compound & case & functional & remark & result \\
\hline
amorphous SiBCN (hydrogen content 8 at.%, cell composition Si28B24N54C8H10) & reaction B-N + H2O → B-OH + H-N of one molecule with one B-N bond, at one 1.45 Å bond picked for a low transition state, with the attacked B bonded to 3 N, and the leaving N to 1 H and 2 B at angles of 104° and 118° to the bond & r²SCAN+rVV10 & the glass is a bond-switching model; this glass's gap and easiest reactions may be those of defects; the attacked bond doesn't fully break & zero-point energy correction to the transition-state energy relative to the free gas and the empty glass 0.01 eV; zero-point energy correction to the reaction energy (relative to the free gas and the empty glass) 0.16 eV \\
Si(111) with a full layer of H, one on each top Si atom & etch step Cl(g) → Cl (on the site's own Si), with the surface's Si-Si (the named bond) parted (the first reaction of Cl• near the Si-Si back bond of (*Si)2SiCl2; once the site has reacted with 1 HCl), 1.15 nm² cell & r²SCAN+rVV10 & its electronic state is in doubt; the etchant has already bound at the start; the saddle may be that of another motion; without the halogen atom's spin-orbit coupling & zero-point energy correction to the transition-state energy, relative to the separated reactants 0.01 eV \\
borophosphosilicate glass with three B and two P to 14 Si (modelled as Si28B6P4O75) & reaction P-O + H2O → P-OH + H-O of one molecule with one P-O bond, at one 1.58 Å bond picked for a low product, with the attacked P bonded to 4 O, and the leaving O to 1 P and 1 Si at an angle of 122° to the bond & r²SCAN+rVV10 & the glass is a bond-switching model; other bonds change too & zero-point energy correction to the transition-state energy relative to the free gas and the empty glass 0.01 eV; zero-point energy correction to the reaction energy (relative to the free gas and the empty glass) 0.12 eV \\
Si2N2O glass & reaction Si-N + NH3 → Si-NH2 + H-N of one molecule with one Si-N bond, at one 1.75 Å bond picked as typical, with the attacked Si bonded to 4 N, and the leaving N to 3 Si at angles of 90° and 151° to the bond & r²SCAN+rVV10 & a learned potential made the glass; other bonds change too; the highest of 2 saddles; leaves out any barrier to the bond's final parting & zero-point energy correction to the transition-state energy relative to the free gas and the empty glass 0.02 eV \\
a-SiCN:H (39 at.% H, Si36N22C28H54) & reaction Si-N + HCl → Si-Cl + H-N of one molecule with one Si-N bond, at one 1.79 Å bond picked for a low product and as typical, with the attacked Si bonded to 4 N, and the leaving N to 3 Si at angles of 112° and 127° to the bond & r²SCAN+rVV10 & the glass is a bond-switching model; the highest of 3 saddles; a higher saddle may lie on the way & zero-point energy correction to the transition-state energy relative to the free gas and the empty glass 0.00 eV \\
amorphous Hf2Si2O5N2 & reaction Si-N + NH3 → Si-NH2 + H-N of one molecule with one Si-N bond, at one 1.78 Å bond picked for a low transition state, with the attacked Si bonded to 2 O and 2 N, and the leaving N to 1 Si and 3 Hf at angles of 98°, 112° and 136° to the bond & r²SCAN+rVV10 & a learned potential made the glass; the highest of 2 saddles; rough, as the saddle's unstable mode wasn't resolved; a higher saddle may lie on the way & zero-point energy correction to the transition-state energy relative to the free gas and the empty glass 0.15 eV \\
Ta2O5 glass & reaction Ta-O + NH3 → Ta-NH2 + H-O of one molecule with one Ta-O bond, at one 2.13 Å bond picked as typical, with the attacked Ta bonded to 6 O, and the leaving O to 3 Ta at angles of 98° and 147° to the bond & r²SCAN+rVV10 & a learned potential made the glass; rough, as the saddle's unstable mode wasn't resolved; the attacked bond doesn't fully break & zero-point energy correction to the transition-state energy relative to the free gas and the empty glass 0.08 eV \\
amorphous GeS2 & reaction Ge-S + H2O → Ge-OH + H-S of one molecule with one Ge-S bond, at one 2.14 Å bond picked for a low transition state and for a low product, with the attacked Ge bonded to 3 S, and the leaving S to 2 Ge at an angle of 100° to the bond & r²SCAN+rVV10 & a learned potential made the glass; the attacked bond doesn't fully break & zero-point energy correction to the transition-state energy relative to the free gas and the empty glass -0.05 eV; zero-point energy correction to the reaction energy (relative to the free gas and the empty glass) 0.01 eV \\